{"compound": "β-Ga2O3", "space_group": "C2/m", "system": "complex of a H interstitial and Ca incorporated on the Ga sublattice (H_i–Ca_Ga), lowest-energy structure taken separately for each charge", "method": "DFT-HSE06", "remark": "the supercell may bias an open shell's anisotropy; it may have changed its form; not checked against measurements", "strain-induced shift in formation energy under -2% in-plane biaxial strain on (001), q = +1, EF = E_VBM [meV]": 501}
{"compound": "hexagonal La2O3", "space_group": "P-3m1", "system": "Ge on La's site next to Ge on La's site, in its lowest form at each charge", "method": "DFT-HSE06", "remark": "it may have changed its form; not checked against measurements", "strain-induced shift in formation energy under -2% in-plane biaxial strain on (001), q = -2, EF = E_VBM [meV]": -297}